We ran DFT (PBEsol) on substitutional S on the N site (next to 6 Hf) in hafnium niobium nitride Hf3NbN4 in Pm-3m (1/16 substitution) and found that its electronic density of states near the Fermi level (within about 0.4 eV) is 0.383 states/eV per atom.
We ran GFN1-xTB (tight binding) on substitutional Cl on the S site (site 1 of 3) in a sheet of MoNbS3Se (5.56% Cl doping) (remark: doubtful: the average over energy may be far from the value at the Fermi level itself, and can even change the other way) and found that its electronic density of states near the Fermi level (within about 0.4 eV) is 0.519 states/eV per atom.
We ran DFT (PBEsol) on P substituting for N in Ta2N in P-3m1 (1 in 9) and found that its electronic density of states near the Fermi level (within about 0.4 eV) is 0.411 states/eV per atom.
We ran DFT (PBEsol) on Re2RuPtSi2 in Pmn21 and found that its electronic density of states near the Fermi level (within about 0.4 eV) is 0.552 states/eV per atom.
We ran r2SCAN meta-GGA on Hf8C5 in R-3m and found that its electronic density of states near the Fermi level (within about 0.4 eV) is 0.361 states/eV per atom.
We ran DFT (PBEsol) on neutral antisite Al on the Co sublattice in Rh2CoNiAl4 intermetallic in P4/mmm (simulation box of 32 atoms) and found that its electronic density of states near the Fermi level (within about 0.4 eV) is 0.452 states/eV per atom, its spin polarisation near the Fermi level is 2.63 % and its highest spin moment of any atom is 0.328 μ_B.
When a neutral Pt vacancy (site 3 of 3) in GePt4Si3 in Pmn21 (simulation box of 32 atoms) is calculated with DFT-LDA, the electronic density of states near the Fermi level (within about 0.4 eV) is 0.259 states/eV per atom.
When substitutional Zr on the Ca site in hexagonal Laves phase CaMg2 (1/12 substitution) is calculated with DFT (PBE), the electronic density of states near the Fermi level (within about 0.4 eV) is 0.716 states/eV per atom.
When the platinum zinc germanide Pt3Zn3Ge2 in Pm is calculated with DFT (PBEsol), the electronic density of states near the Fermi level (within about 0.4 eV) is 0.328 states/eV per atom.
When HfZr intermetallic in P-6m2 is calculated with DFT (PBE), the electronic density of states near the Fermi level (within about 0.4 eV) is 1.012 states/eV per atom.
We ran PW91 on Li2AgAl in F-43m and found that its electronic density of states near the Fermi level (within about 0.4 eV) is 0.342 states/eV per atom.
We ran r2SCAN meta-GGA on the molybdenum vanadium sulfide Mo3VS8 in Pmm2 and found that its electronic density of states near the Fermi level (within about 0.4 eV) is 0.223 states/eV per atom.
When substitutional O on the C site in CGeHfW in R3m (1/7 substitution) is calculated with DFT-LDA, the electronic density of states near the Fermi level (within about 0.4 eV) is 0.487 states/eV per atom.
When substitutional Hg on the Al site (site 5 of 5) in Al5As3GaN3 in P3m1 (20% Hg doping) is calculated with r2SCAN meta-GGA, the electronic density of states near the Fermi level (within about 0.4 eV) is 0.161 states/eV per atom.
When a neutral Se vacancy in pyrite PdSe2 (simulation box of 24 atoms) is calculated with vdW-DF-C09, the electronic density of states near the Fermi level (within about 0.4 eV) is 0.579 states/eV per atom.
When Lu substituting for Hf (6-fold site) in Hf2S2SeTe in P3m1 (1 in 8) is calculated with optB88-vdW, the electronic density of states near the Fermi level (within about 0.4 eV) is 0.218 states/eV per atom.
When substitutional Cl on the S site (next to 3 W) in niobium tungsten sulfide NbWS4 in P-6m2 (1/16 substitution) is calculated with r2SCAN meta-GGA, the electronic density of states near the Fermi level (within about 0.4 eV) is 0.368 states/eV per atom.
We ran DFT (PBE) on Na in Im-3m and found that its electronic density of states near the Fermi level (within about 0.4 eV) is 0.463 states/eV per atom, its Voigt–Reuss–Hill shear modulus is 3.01 GPa, its Young's modulus E in the Hill approximation is 8.07 GPa, its single-crystal elastic constant C11 is 9.59 GPa, its single-crystal elastic constant C12 is 7.92 GPa and its single-crystal elastic constant C44 is 6.54 GPa. In the lab, it shows a shear modulus of 2.52 GPa (bcc), a Young's modulus of 6.8 GPa (bcc, 298 K), a C11 of 7.39 GPa (single crystal, 299 K, low reliability), a C12 of 6.24 GPa (300 K) and a C44 of 4.19 GPa (cubic, single crystal, 299 K).
We ran optB88-vdW on the zirconium titanium nitride ZrTiN2 in R-3m and found that its electronic density of states near the Fermi level (within about 0.4 eV) is 0.361 states/eV per atom.
We ran rev-vdW-DF2 on neutral antisite Cu on the S sublattice in famatinite (Cu3S4Sb) (simulation box of 32 atoms) and found that its electronic density of states near the Fermi level (within about 0.4 eV) is 0.323 states/eV per atom.
We ran LAK on a neutral Te vacancy in Hf2SSe2Te in P3m1 (+1.2% biaxial strain in the (0001) plane of the ordered structure, 24-atom supercell) (remark: doubtful) and found that its electronic density of states near the Fermi level (within about 0.4 eV) is 0.289 states/eV per atom.
When a sheet of TaWS4 is calculated with DFT (PBEsol), the electronic density of states near the Fermi level (within about 0.4 eV) is 0.410 states/eV per atom.
When a neutral interstitial H atom in niobium oxide NbO in Pm-3m (simulation box of 24 atoms) is calculated with DFT-LDA, the electronic density of states near the Fermi level (within about 0.4 eV) is 0.367 states/eV per atom.
When MnFe2Ni intermetallic in P4mm is calculated with DFT (PBEsol), the electronic density of states near the Fermi level (within about 0.4 eV) is 1.242 states/eV per atom, the spin polarisation near the Fermi level is -3.89 % and the highest spin moment of any atom is 2.587 μ_B.
We ran DFT (PBE) on a neutral Cu-on-Al antisite (next to 3 Cu and 3 Pt) in PtCuAl3 in P3m1 (30-atom cell) and found that its electronic density of states near the Fermi level (within about 0.4 eV) is 0.216 states/eV per atom.
When neutral antisite Co on the Si sublattice (next to 4 Ni) in cobalt nickel silicide CoNi3Si8 in Pmmm (simulation box of 24 atoms) is calculated with DFT-LDA, the electronic density of states near the Fermi level (within about 0.4 eV) is 0.389 states/eV per atom.
When substitutional Si on the N site in rock-salt InN (25% Si doping) is calculated with WC (remark: doubtful), the electronic density of states near the Fermi level (within about 0.4 eV) is 0.469 states/eV per atom.
We ran r2SCAN meta-GGA on substitutional Fe on the Al site in Cr3Si-type AlNb3 (1/8 substitution) and found that its electronic density of states near the Fermi level (within about 0.4 eV) is 1.068 states/eV per atom.
We ran GFN1-xTB (tight binding) on Sb substituting for Ge (next to 4 Ge) in Ge3C in P-3m1 (1 in 24) and found that its electronic density of states near the Fermi level (within about 0.4 eV) is 0.148 states/eV per atom.
When a neutral Ge-on-Pd antisite (site 5 of 5) in PtPd5GeSi2 in P1 (27-atom cell) is calculated with r2SCAN+rVV10, the electronic density of states near the Fermi level (within about 0.4 eV) is 0.242 states/eV per atom.
We ran WC on the zirconium niobium nitride Zr3NbN4 in I4/mmm and found that its electronic density of states near the Fermi level (within about 0.4 eV) is 0.404 states/eV per atom.
We ran SCAN on C2NbSi in P63mc and found that its electronic density of states near the Fermi level (within about 0.4 eV) is 0.378 states/eV per atom.